Simulation summary

Ba-Pd compound BaPd [Cmcm], axes a < c < b by r²SCAN + Boltzmann transport with electron-phonon scattering (remark: this method missed its lab check on Hall coefficients for a constant mean free path; so anisotropic that a polycrystal's value can lie far from the mean; may not be converged; the functionals disagree on the Hall coefficient's sign) => low-field Hall coefficient R_0 for H ∥ a at T = 295 K 87.6 ×10⁻¹⁰ m³/C, ordinary Hall coefficient R_0 at 295 K in a weak field parallel to b (negative for electron-like carriers) -8.09 ×10⁻¹⁰ m³/C, ordinary part of the weak-field Hall coefficient at 295 K for H//c (R_H < 0 if electron-like) -33.6 ×10⁻¹⁰ m³/C, ordinary R_H at 295 K (low-field limit, directional average, negative if electron-like) 15.3 ×10⁻¹⁰ m³/C, Hall mobility μ_H limited by electron-phonon scattering (T = 295 K, from orientationally averaged quantities) 42 cm²/(V s)
atomic H adsorbed on bare hexagonal La2O3(0001), coverage 0.83 per nm² by r²SCAN+rVV10 => shortest H(adsorbate)-O(surface) bond length 0.97 angstrom
gas-phase reaction Rh(iPr-amd)(cod) → Rh(iPr-amd) + cod, cod: 1,5-cyclooctadiene, iPr-amd: N,N'-diisopropylacetamidinato by ωB97M(2)//PBE0-D3(BJ) (remark: not checked against measurements; the functionals disagree widely; a ground state's spin is unsure) => bond dissociation enthalpy, ΔH_298 391.2 kJ mol⁻¹
4H-SiC [P63mc], S on C's site next to Ti on Si's site, 4H polytype, charge 0, C3v symmetry, atom: the defect's S, with 3 Si and 1 Ti as neighbours by r2SCAN => Einstein wavenumber ν̃_E in the stiffest direction with the remaining atoms held fixed 412 cm-1, single-atom vibrational frequency along the axis of intermediate stiffness with all other atoms frozen 407 cm-1, Einstein wavenumber along the softest principal axis (all other atoms fixed) 395 cm-1